{"formula": "orthorhombic ZrCl2 (zirconium dichloride)", "sg": "Fmm2, #42", "xc": "HSE06+D3", "density ρ [g/cm³]": 4.111, "⟨d_NN⟩ [Å]": 2.584, "a [Å]": 3.375, "unit-cell edge length b [Å]": 13.30, "lattice constant c [Å]": 5.834, "mean distance between the zirconium site and the 6 closest atoms [Å]": 2.585}
{"formula": "orthorhombic CrAs2 (chromium diarsenide)", "sg": "Pnn2, #34", "case": "at a pressure of 7.5 GPa", "xc": "r²SCAN", "maximum first-shell As–neighbour separation r_max [Å]": 2.486, "volume change [%]": -6.566}
{"formula": "zinc-blende ZnPo", "xc": "GGA-PBEsol", "G_VRH [GPa]": 18.66, "Young's modulus (Voigt–Reuss–Hill average) [GPa]": 48.86, "elastic stiffness constant C11 [GPa]": 58.55, "elastic stiffness constant C12 [GPa]": 34.76, "elastic stiffness constant C44 [GPa]": 25.24, "Poisson's ratio (Hill)": 0.309}
{"formula": "trigonal Ti2Ni4ZnAl", "sg": "P-3m1, #164", "case": "-3.6% [1-100] uniaxial strain", "xc": "r²SCAN", "DOS near E_F (about ±0.2 eV) [states/eV per atom]": 0.724, "ΔE vs. the undeformed cell [meV atom⁻¹]": 10.13, "uniaxial stress σ (positive in tension) [GPa]": -6.933}
{"formula": "tetragonal LaRuC2", "sg": "P41, #76", "xc": "r²SCAN", "a [Å]": 3.972, "lattice constant c [Å]": 15.23, "density ρ [g/cm³]": 7.298, "⟨d_NN⟩ [Å]": 1.904}
{"formula": "tetragonal UPd2Si2", "sg": "I4/mmm, #139", "case": "+3.6% (001) biaxial strain, out-of-plane dimension fixed", "xc": "HSE", "DOS near E_F (about ±0.4 eV) [states/eV per atom]": 0.572}
{"formula": "cubic Cu3Ga", "sg": "Pm-3m, #221", "xc": "GGA-PBEsol", "B_0 [GPa]": 152}
{"formula": "tetragonal ZrRh6Al", "sg": "P4/mmm, #123", "xc": "BLYP", "DOS near E_F (about ±0.2 eV) [states/eV per atom]": 0.777}
{"formula": "monoclinic Sc4ZrO", "sg": "C2/c, #15", "case": "+4.5% [100] uniaxial strain", "xc": "r²SCAN", "DOS near E_F (about ±0.4 eV) [states/eV per atom]": 1.098, "ΔE vs. the undeformed cell [meV atom⁻¹]": 14.56, "uniaxial stress σ (positive in tension) [GPa]": 5.122}
{"formula": "hexagonal Mn3CdGe2", "sg": "P6/mmm, #191", "xc": "r²SCAN", "magnetization M [μ_B/atom]": 1.53}
{"formula": "tetragonal WAu4", "sg": "I4/m, #87", "case": "-1% [100] uniaxial strain", "xc": "EAM (force field)", "ΔE vs. the undeformed cell [meV atom⁻¹]": 0.253, "uniaxial stress σ (positive in tension) [GPa]": -0.454}
{"formula": "monoclinic Cu2HgSnSTe3", "sg": "Cm, #8", "case": "+1% [010] uniaxial strain", "xc": "r²SCAN", "a [Å]": 8.602, "unit-cell edge length b [Å]": 8.718, "lattice constant c [Å]": 7.319, "density ρ [g/cm³]": 6.393, "⟨d_NN⟩ [Å]": 2.481, "shortest Hg–X distance (X in the first shell) [Å]": 2.679}
{"formula": "FeCo2Te4", "sg": "C2/m", "xc": "GGA-PBEsol", "DOS near E_F (about ±0.2 eV) [states/eV per atom]": 0.670, "electron spin polarization in an energy window around E_F [%]": -4.19, "largest on-site spin moment [μB]": 0.686}
{"formula": "hexagonal BaMoSe3", "sg": "P63/mmc, #194", "xc": "DFT-LDA", "remark": "doubtful", "DOS near E_F (about ±0.2 eV) [states/eV per atom]": 0.480}
{"formula": "rhombohedral CdHfO3 (cadmium hafnate)", "sg": "R-3, #148", "xc": "HSE", "calculated electronic band gap [eV]": 4.58}
{"formula": "rhombohedral Ag3NO3Se", "sg": "R3c, #161", "case": "+1% [1-100] uniaxial strain", "xc": "HSE", "calculated smallest direct gap [eV]": 1.982}